According to PBEsol ΔSCF on r2SCAN+rVV10 geometries, a surface Al atom (bonded to 3 O, and to C of the adsorbate; 0.1 Å below the adsorbate-free surface's top heavy atom) beside intact adsorbed AlMe3 on clean surface of Al2O3 in the amorphous phase (coverage = 0.90/nm2) (remark: its lab check passed, but had no case like this; one small patch, and a learned potential made the glass; its calibration, in a metal, may not carry over; at best metastable, as a reacted form is lower) has a core-level Al 2p3/2 binding energy (from the vacuum level of the adsorbate-free surface, calibrated to one measured line) of 79.35 eV.